Computed values

Co3Pt (space group I4/mmm) was studied in MEAM (force field), where its bulk modulus equals 212 GPa.